{"compound": "As2 Ga3 Sb1", "space_group": "Pmn21, No. 31", "method": "PET-MAD-S 1.6 (machine-learned potential)", "volume per atom [Å3/atom]": 24.7}
{"compound": "Cd2 Hg2 S1 Te3", "space_group": "Pmm2, No. 25", "method": "PET-OMAD-S (machine-learned potential)", "Hill-averaged shear modulus GH [GPa]": 13.05, "Young's modulus E in the Hill approximation [GPa]": 35.61, "isotropic Poisson ratio (VRH)": 0.365, "longitudinal wave speed cL in a polycrystal [km s⁻¹]": 3.006, "aggregate shear-wave velocity VS [km s⁻¹]": 1.387, "elastic Debye temperature θD [K]": 146.8}